PBE0-D3(BJ) gives gaseous Zr(SiMe3)Cl3 a Zr-Si bond length (central atom to ligand) of 2.720 Å, a Zr-Cl bond length (central atom to ligand) of 2.325 Å, an IAO charge on the central Zr of 1.10 e and a Q$_{Bader}$ of the central Zr of 2.02 e.
PBE0-D3(BJ) gives gaseous Zr(SiH3)4 a Zr-Si bond length (central atom to ligand) of 2.742 Å, an IAO charge on the central Zr of 1.03 e and a Q$_{Bader}$ of the central Zr of 1.62 e.